F/Cu(111) (single adatom) | r2SCAN+rVV10 | closest Cu separation at the energetically most favourable adsorption site: 2.05 Å | height h at the preferred adsorption site, above the top atom of the clean surface: 1.43 Å | QTAIM (Bader) charge at the minimum-energy site: -0.72 e | unsigned Hirshfeld spin moment of the adatom in its ground-state adsorption site: 0.00 μ_B | energy in the hcp hollow less that in the fcc hollow: 0.037 eV